{"formula": "orthorhombic ZnCoSr", "sg": "Imma", "xc": "DFT (r2SCAN)", "width of the hyperbolic region [eV]": 0.00, "mean imaginary dielectric constant ε₂ due to interband transitions at wavelengths of 800 to 2500 nm": 33}
{"formula": "tetragonal IrNi3La2Sb4", "sg": "P-4m2", "xc": "DFT (r2SCAN)", "La-site Vzz [×10²¹ V/m²]": 1.77, "asymmetry parameter of the electric field gradient at La": 0.57, "absolute value of eQV_zz/h at the lanthanum nucleus [MHz]": 8.81, "max. NQR freq. (La) [MHz]": 1.82}